Calculated properties

Al(Me-amd)(CH₃)₂ on RuAl(110), mixed Al/Ru termination, Me-amd: N,N'-dimethylacetamidinate; rev-vdW-DF2 (remark: some starts fell apart, so it may be short-lived); longest C-N bond length in the adsorbate 1.48 angstrom; C-C bond length of the adsorbed species 1.50 angstrom; r(Al–N) within the adsorbate 2.06 angstrom
Ti(N(CH3)2)2Cl2 adsorbed on Si-terminated C49-TiSi2(021) (axes a < c < b); rev-vdW-DF2 (remark: some starts fell apart, so it may be short-lived); longest C-N bond length in the adsorbate 1.48 angstrom; longest Ti-Cl bond length in the adsorbate 2.36 angstrom